Calculated properties

compound  space group  functional  remark  result
trigonal CaIr₂P₂(0001) covered by trigonal PtSe₂(0001)  -  r²SCAN+rVV10 with HSE06 band edges  this method failed a lab check: a barrier's change between two metals on one substrate  electron barrier 0.389 eV; hole barrier 0.282 eV
film of tetragonal GeO₂(110) on rhombohedral SrCN₂(112̄0)  -  r²SCAN+rVV10  -  work of separation 1.49 J/m²; shortest distance across 1.90 Å; interface dipole 3.84 eV
film of orthorhombic BiInO₃(010) on cubic ZnTe(110)  -  r²SCAN+rVV10  -  work of separation 1.00 J/m²; shortest distance across 1.94 Å; interface dipole -0.292 eV
anti-K2NiF4-type Ca₄P₂O(110)/M-GdNbO₄(221̄) heterojunction, lattice match 2  -  r²SCAN+rVV10 with HSE06 band edges  4f levels left out  valence offset (film less substrate) 4.06 eV; conduction offset (film less substrate) 0.912 eV
amorphous SiO₂ covered by HfZr  -  r2SCAN  a learned potential made the glass  effective work function 3.53 eV; work function of the parted electrode 3.38 eV; unrelaxed work of separation 2.49 J/m²
Cd2ZnS3  Imm2  HSE06 with spin-orbit coupling where it matters, averaged at 300 K, over all directions  -  mean hole mass in HSE06 0.81 mₑ
film of hexagonal Be(0001) on tetragonal MgF₂(100)  -  r²SCAN+rVV10  this method failed a lab check: work of separation  work of separation 0.193 J/m²
film of cubic GaP(110) on tetragonal SrTiN₂(001), lattice match 2  -  r²SCAN+rVV10  -  work of separation 0.422 J/m²; shortest distance across 3.20 Å; interface dipole 1.21 eV